Computed values

formula & symmetry & system & method & remark & result & experiment \\
\hline
tantalum(IV) oxide (TaO$_{2}$) & P-42$_{1}$m & - & r2SCAN+rVV10 & - & D$_{calc}$ 10.12 g/cc; cohesive energy E$_{c}$ 7.54 eV/atom & TaO2 (phase not stated): density = 10 g/cm³ (tetragonal) \\
V2ZnC & R-3m & - & DFT (r2SCAN) & - & room-temperature resistivity 39.3 micro-ohm cm & - \\
CsGeF$_{3}$ & R3m & - & a switching path (energies and Berry phases in r2SCAN) & - & ideal polarisation reversal field 62.9 MV/cm & - \\
Mn2BiSb & P-6m2 & - & DFT (PBEsol) & - & phonon-limited resistivity along the most conductive direction at room temperature 15.84 micro-ohm cm; average current spin polarisation with electron–phonon scattering alone 63 %; magnitude of the average transport spin polarization (electron–phonon scattering only) 63 %; maximum spin polarization of the phonon-limited current over all directions 84 % & - \\
Al$_{2}$Au$_{2}$Y & I4/mmm & element: Au & PBEsol, harmonic & - & PBEsol rms displacement of Au along one axis at 298 K 0.097 Å & - \\
Sn$_{3}$Cu$_{3}$LiO$_{8}$ & R-3m & - & DFT (r2SCAN) & - & computed electronic band gap 0.74 eV & - \\
LiSbSe2 & Cm & - & hybrid DFT (HSE06) & - & computed direct gap E$_{g}$^dir 0.39 eV & - \\
TlLiTe & Pnma & - & r2SCAN+rVV10 & - & D$_{calc}$ 6.93 g/cc; decomposition energy (negative if stable) 17 meV per atom; cohesive energy E$_{c}$ 2.90 eV/atom & - \\
CaPb3F8 & Pm-3m & - & DFT (r2SCAN) & without LO-TO splitting & top zone-centre optical mode 351 cm-1 & - \\
Bi$_{2}$Pb$_{2}$BaSb$_{2}$ & R-3m & - & r2SCAN+rVV10 & - & volume 36.1 Å³/atom & - \\
RhGeSi2As3 & P1 & - & r2SCAN+rVV10 & - & net magnetization 0.00 μ_B/atom & - \\
RhLaNaH$_{6}$ & P4$_{2}$/mmc & - & r2SCAN+rVV10 & - & maximum plasma energy ħω_p 3.17 eV; plasma frequency anisotropy ω$_{p}$,max/ω$_{p}$,mid 3.7 & - \\